DFT results

In the lab, unstrained LaAlO3 (perovskite, R-3c) shows a band gap of 5.6 eV. We ran PBE0 on rhombohedral perovskite LaAlO3 (+1.5% [11-20] uniaxial strain) and found that its computed band-gap energy is 5.97 eV.
When HfTiNiSi2 (No. 119) is calculated with r²SCAN (remark: doubtful: it includes the strain energy of another functional's geometry), the E_f is -0.53 eV atom⁻¹.